Computed values

| Crystal | Space group | System | Method | Remark | Result |
|---|---|---|---|---|---|
| merenskyite (PdTe2) | - | boron substituting for tellurium, on 1 of 18 sublattice sites | r2SCAN | - | density of states within about 0.4 eV of the Fermi energy 0.456 states/eV per atom |
| Ti5Mo3 | Pmm2 | - | PBEsol | - | mean atomic volume 15.9 Å3/atom |
| LuSi | P2_1/m | - | PBEsol | - | elastic-constant Debye temperature TD 355.8 K |
| Nb14WFe | P4/mmm | neutral iron-on-niobium antisite defect (site 2 of 5), 32-atom cell, μi = μi(pure element) | r2SCAN-L | doubtful: it includes the strain energy of another functional's geometry | formation enthalpy 0.04 eV |